Computed values

Crystal  Space group  Functional  Result  lab value
Sr2(SO4)F2  C2/c  r2SCAN meta-GGA  density 4.12 g/cm³; cohesive energy 5.21 eV/atom  -
Li3Co5O8  No. 166  r2SCAN+U  density 5.38 g/cm³  -
Mn5GeSb2  P21/m  r2SCAN meta-GGA  density 6.55 g/cm³; cohesive energy 3.20 eV/atom; states at Fermi level 0.46 per eV per atom  -
Al3RhO6  No. 5  r2SCAN+rVV10  density 5.16 g/cm³; cohesive energy 6.13 eV/atom  -
Mn2O(CN2)  No. 187  r2SCAN meta-GGA  density 4.21 g/cm³; cohesive energy 5.20 eV/atom  -
Ta2O3Cl3  No. 123  r2SCAN meta-GGA  density 3.56 g/cm³; energy above competing phases 14 meV/atom; cohesive energy 5.91 eV/atom  -
YNiGe  No. 62  DFT (PBE)  density 6.81 g/cm³; energy above competing phases -39 meV/atom; cohesive energy 5.04 eV/atom; states at Fermi level 0.59 per eV per atom  -
Mg3TiCo4Ge4  No. 6  r2SCAN meta-GGA  density 6.19 g/cm³; energy above competing phases 61 meV/atom; cohesive energy 3.95 eV/atom; states at Fermi level 0.48 per eV per atom  -
TcO3 (technetium trioxide)  No. 129  r2SCAN meta-GGA  density 4.63 g/cm³; energy above competing phases 12 meV/atom; cohesive energy 5.14 eV/atom; states at Fermi level 0.25 per eV per atom  -
Ra2TiO4  C2/m  r2SCAN meta-GGA  density 7.05 g/cm³; energy above competing phases 21 meV/atom; cohesive energy 5.88 eV/atom  -
LiGa2O3(OH)  Pm  r2SCAN meta-GGA  density 4.87 g/cm³; cohesive energy 4.52 eV/atom  -
KNi2Te2  No. 139  r2SCAN meta-GGA  density 5.69 g/cm³; energy above competing phases 25 meV/atom; cohesive energy 3.40 eV/atom; states at Fermi level 0.34 per eV per atom  -
ZnMn2O4 (zinc manganite)  No. 88  r2SCAN+U  density 5.30 g/cm³  ZnMn2O4 (hetaerolite, I41/amd): density 5.2 g/cm³
AgNiF3  Pm-3m  DFT (PBE)  density 5.78 g/cm³; energy above competing phases 19 meV/atom; cohesive energy 3.53 eV/atom  -
Rb3Mn2Ge2O8  No. 1  DFT (PBE)  density 3.84 g/cm³; energy above competing phases 52 meV/atom; cohesive energy 4.46 eV/atom  -
Mn2TiVO6  No. 1  r2SCAN+U  density 4.70 g/cm³; energy above competing phases 13 meV/atom  -